Simulation summary

HCHO adsorbed on the Mo(110) surface; detailed balance with unit sticking on optB88-vdW//rev-vdW-DF2 (remark: the same calculation in rev-vdW-DF2 missed its lab check on binding energies); lg(k_des/s⁻¹) at T = 200 °C -7.1; lg(k_des/s⁻¹) at T = 300 °C -2.9; lg(k_des/s⁻¹) at T = 400 °C 0.0
Ru(CH2CHCHCH2)(CO)3 adsorbed on Ru(0001); detailed balance with unit sticking on RPBE//rev-vdW-DF2 (remark: the same calculation in rev-vdW-DF2 missed its lab check on binding energies); lg(k_des/s⁻¹) at T = 200 °C 1.8; lg(k_des/s⁻¹) at T = 300 °C 4.9; lg(k_des/s⁻¹) at T = 400 °C 7.0
SiHBr3 adsorbed on Si-terminated C54-TiSi2(111); detailed balance with unit sticking on r2SCAN+rVV10//rev-vdW-DF2 (remark: the same calculation in rev-vdW-DF2 missed its lab check on binding energies; some starts fell apart, so it may be short-lived); lg(k_des/s⁻¹) at T = 200 °C 12.5; lg(k_des/s⁻¹) at T = 300 °C 13.1; lg(k_des/s⁻¹) at T = 400 °C 13.6
ring species CH2CH2CH2CH2CH2CH2 adsorbed on hexagonal-phase MoSi2(10-11) with Si as the outermost layer; detailed balance with unit sticking on r2SCAN+rVV10//rev-vdW-DF2 (remark: the same calculation in rev-vdW-DF2 missed its lab check on binding energies); lg(k_des/s⁻¹) at T = 200 °C 10.7; lg(k_des/s⁻¹) at T = 300 °C 11.4; lg(k_des/s⁻¹) at T = 400 °C 11.8